Calculated properties

monoclinic MgAgF4 (001) (P21/c, no. 14) (d_slab = 5.4 Å) was studied in DFT (r2SCAN), where its WF equals 7.11 eV.

Within DFT (r2SCAN), the (010) surface of Ni5Ge (Cmmm) (5.2 Å film) is found to have an average DOS within approximately ±0.2 eV of the Fermi level of 0.926 states/eV per atom, a spin polarization near EF of -61.14 % and a max. atomic spin moment ms of 0.460 μB.

The (010) surface of Cs2SrSn2Se4 (C2/m) (6.3 Å film) was studied in hybrid DFT (HSE06) (remark: doubtful: the cells may differ in a second way, such as a distortion that only some of them made, so their differences needn't come from the stated change), where its calculated VBM–CBM gap equals 2.29 eV.

Fluorine substituting for oxygen in rhombohedral NaBa3BiO6 (R-3c, no. 167) (site fraction 1/24) was studied in optPBE-vdW, where its total spin magnetic moment of the cell equals 0.999 μB and its max. atomic spin moment ms equals 0.164 μB.